Y8C2Bi3Sb (Amm2) / r2SCAN+SOC (remark: doubtful: it includes the strain energy of another functional's geometry) / E_mix (ref. Y4CSb2 and Y4CBi2, both I4/mmm): 0.928 meV per atom